When Hf3Ga2 [P4/mbm] (+3% biaxial strain in the (001) plane, other dimensions held) is calculated with optB88-vdW, the electronic density of states near the Fermi level (within about 0.2 eV) is 1.121 states/eV per atom.
When Mn3Cu2Mg3 [Immm] is calculated with r²SCAN, the electronic density of states near the Fermi level (within about 0.2 eV) is 0.484 states/eV per atom, the spin polarization P close to the Fermi level is -42.50 % and the largest local magnetic moment (spin contribution) is 4.016 Bohr magnetons.
We ran HSE12 on Zr₄GaSi [I422] (at 1.5 GPa) and found that its electronic density of states near the Fermi level (within about 0.2 eV) is 0.523 states/eV per atom.
We ran HISS on Co₆PtNi [C2/m] and found that its electronic density of states near the Fermi level (within about 0.2 eV) is 0.219 states/eV per atom, its spin polarization P close to the Fermi level is -16.60 % and its largest local magnetic moment (spin contribution) is 2.327 Bohr magnetons.
We ran LDA on Hf₅Fe₄Ge [P4/mmm] and found that its electronic density of states near the Fermi level (within about 0.2 eV) is 0.480 states/eV per atom.
When MnFeGe [P6₃/mmc] (at 6 GPa) is calculated with r²SCAN, the electronic density of states near the Fermi level (within about 0.2 eV) is 1.013 states/eV per atom, the spin polarization P close to the Fermi level is -69.66 % and the largest local magnetic moment (spin contribution) is 3.448 Bohr magnetons.
When In2SnTe [Pmn21] is calculated with AM05, the electronic density of states near the Fermi level (within about 0.2 eV) is 0.084 states/eV per atom.
When Fe₂Ni [Immm] (+2% biaxial strain in the (010) plane) is calculated with r²SCAN (remark: doubtful: it relaxed to a cell whose proportions differ from the given one's by over 8%), the electronic density of states near the Fermi level (within about 0.2 eV) is 0.644 states/eV per atom, the average band velocity magnitude at E_F is 3.989 10⁵ m/s, the spin polarization P close to the Fermi level is -59.77 %, the largest local magnetic moment (spin contribution) is 2.925 Bohr magnetons, the strain energy is 3.841 meV per atom and the average in-plane stress (σ_xx + σ_yy)/2 (tensile > 0) is 2.510 GPa.
We ran r2SCAN+D3(BJ) on SrAg2Si2 [I4/mmm] (-2% biaxial strain in the (001) plane) and found that its electronic density of states near the Fermi level (within about 0.2 eV) is 0.271 states/eV per atom.
When Ti₂Nb₃Ru₅ [P4/mmm] (at 2.5 GPa) is calculated with r2SCAN+SOC, the electronic density of states near the Fermi level (within about 0.2 eV) is 0.867 states/eV per atom.
When LaLuAsBi [R3m] is calculated with PBEsol, the electronic density of states near the Fermi level (within about 0.2 eV) is 0.188 states/eV per atom and the average band velocity magnitude at E_F is 5.867 10⁵ m/s.
When BaPt₃Cu₂ [P6/mmm] (-2.4% uniaxial strain along [0001]) is calculated with mBEEF, the electronic density of states near the Fermi level (within about 0.2 eV) is 0.561 states/eV per atom.
We ran r²SCAN on BaLaTi₂S₅ [P4/mmm] and found that its electronic density of states near the Fermi level (within about 0.2 eV) is 0.443 states/eV per atom, its G_Hill is 40.54 GPa, its E_VRH is 103.4 GPa, its C11 is 170.1 GPa, its C12 is 69.09 GPa and its C13 is 30.78 GPa.
When SrNiCuSi [P6₃mc] (+1.6% uniaxial strain along [11-20]) is calculated with HSE06, the electronic density of states near the Fermi level (within about 0.2 eV) is 0.335 states/eV per atom.
When RePtS₂Se₂ [Cm] is calculated with r2SCAN+rVV10, the electronic density of states near the Fermi level (within about 0.2 eV) is 0.614 states/eV per atom.
When Zr₂BP [Cmcm] is calculated with PBEsol, the electronic density of states near the Fermi level (within about 0.2 eV) is 0.365 states/eV per atom, the G_Hill is 71.77 GPa, the E_VRH is 181.8 GPa, the Poisson's ratio (Hill) is 0.267, the speed of sound (longitudinal, polycrystalline) is 6.223 km/s and the isotropic aggregate V_S is 3.511 km/s.
When Ru4RhNi [P3m1] (at 7.5 GPa) is calculated with r2SCAN+rVV10, the electronic density of states near the Fermi level (within about 0.2 eV) is 0.935 states/eV per atom.
When YAlC [Cmcm] is calculated with rMS-RPBEl, the electronic density of states near the Fermi level (within about 0.2 eV) is 0.130 states/eV per atom.
We ran PBEsol on Dy₃Ag₃Si₂Ge [P6̄2m] and found that its electronic density of states near the Fermi level (within about 0.2 eV) is 2.661 states/eV per atom, its spin polarization P close to the Fermi level is -89.18 % and its largest local magnetic moment (spin contribution) is 4.743 Bohr magnetons.
When TaW₅Mo [Fmm2] is calculated with GAM, the electronic density of states near the Fermi level (within about 0.2 eV) is 0.393 states/eV per atom.
We ran PBEsol on PdNiSn2 [P4mm] (+4.5% biaxial strain in the (001) plane, other dimensions held) and found that its electronic density of states near the Fermi level (within about 0.2 eV) is 0.454 states/eV per atom, its average band velocity magnitude at E_F is 5.330 10⁵ m/s, its strain energy is 48.30 meV per atom and its average in-plane stress (σ_xx + σ_yy)/2 (tensile > 0) is 8.726 GPa.
When RuCo₃Ag [R3m] (at 8 GPa) is calculated with rSCAN, the electronic density of states near the Fermi level (within about 0.2 eV) is 0.826 states/eV per atom, the spin polarization P close to the Fermi level is -34.62 % and the largest local magnetic moment (spin contribution) is 1.973 Bohr magnetons.
We ran MS2 on Ta₃VC₄ [Pm3̄m] (+1.6% uniaxial strain along [001]) and found that its electronic density of states near the Fermi level (within about 0.2 eV) is 0.442 states/eV per atom.
When NaRhF₆ [R3̄] is calculated with MVS, the electronic density of states near the Fermi level (within about 0.2 eV) is 0.881 states/eV per atom, the spin polarization P close to the Fermi level is -100 % and the largest local magnetic moment (spin contribution) is 1.241 Bohr magnetons.
When Mg4Pt2GaSn [P-6m2] is calculated with r2SCAN-L, the electronic density of states near the Fermi level (within about 0.2 eV) is 0.176 states/eV per atom.
When Rh₂Cu₇ [Fmmm] (on the lattice of Rh2Pt7) is calculated with HSE06, the electronic density of states near the Fermi level (within about 0.2 eV) is 0.509 states/eV per atom.
We ran PBEsol on Co₂NiAl₅ [I4mm] (-1.2% uniaxial strain along [100]) and found that its electronic density of states near the Fermi level (within about 0.2 eV) is 0.552 states/eV per atom, its strain energy is 0.630 meV per atom and its stress along the uniaxial loading direction (positive for tension) is -1.070 GPa.
When VReFe4 [F-43m] (-2% biaxial strain in the (001) plane) is calculated with PBEsol, the electronic density of states near the Fermi level (within about 0.2 eV) is 1.310 states/eV per atom, the spin polarization P close to the Fermi level is 23.39 %, the largest local magnetic moment (spin contribution) is 0.948 Bohr magnetons, the magnetocrystalline anisotropy energy E_MCA (positive favors an easy axis) is 0.016 meV per atom, the K_u is 0.238 MJ/m³ and the μ_orb of the most magnetic element is 0.029 Bohr magnetons.
We ran PBEsol on Ti4PbC2Se [P-6m2] and found that its electronic density of states near the Fermi level (within about 0.2 eV) is 0.460 states/eV per atom.
We ran HSE06 on SrCuGe₃ [I4mm] and found that its electronic density of states near the Fermi level (within about 0.2 eV) is 0.192 states/eV per atom.
We ran PBEsol on Ti2MoSiGe5 [C2] and found that its electronic density of states near the Fermi level (within about 0.2 eV) is 0.320 states/eV per atom.
When ZrAgAl [P6̄2m] is calculated with HSE06, the electronic density of states near the Fermi level (within about 0.2 eV) is 0.241 states/eV per atom, the G_Hill is 62.62 GPa, the E_VRH is 159.9 GPa, the C11 is 193.5 GPa, the C12 is 77.08 GPa and the C13 is 88.21 GPa.